| compound | symmetry | system | functional | net magnetic moment μ [μB/atom] |
|---|---|---|---|---|
| Ir4Co5Ni | P-6m2 | - | MS-B86bl | 1.00 |
| FeCoPt5 | R3m | +1.5% [0001] uniaxial strain, lateral dimensions fixed | DFT (PBEsol) | 0.89 |
| Eu2H3Cl | P-3m1 | +2.4% biaxial strain in the (0001) plane, other dimensions held | HSE06 hybrid DFT | 2.33 |
| LaScPtFeZn4 | Amm2 | - | HSE06 hybrid DFT | 0.34 |
| ErB2C | Pmma | - | PBEsol+U | 0.73 |
| LaFe | Cmcm | keeping the LaPd lattice | DFT (PBEsol) | 0.67 |
| Nb2VPt | P42/mmc | spin-polarized, FM | HSE06 hybrid DFT | 0.25 |
| double perovskite LiLa2RuO6 | - | [100] axis strained uniaxially by -2% | HSE06 hybrid DFT | 0.30 |